β-Si3N4(0001) slab terminated by 6.0 NH2 and 6.0 NH per square nanometer of surface, surface N atom (bonded to 2 H and Si, and to Al of the adsorbate; donating 2 H bonds to N; level with the adsorbate-free surface's top heavy atom) beside intact adsorbed AlMeCl2, areal coverage of 0.67 per square nanometer
functional: r2SCAN ΔSCF on r2SCAN+rVV10 geometries
remark: its lab check passed, but had no case like this
N 1s BE (vs. E_vac of the adsorbate-free surface, one-point calibration to experiment): 402.93 eV
N 1s relative binding energy (substrate line set to zero): 2.51 eV
initial-state term of ΔEB(N 1s) relative to the substrate line: 1.80 eV
screening component of the substrate-referenced nitrogen 1s binding-energy shift: 0.71 eV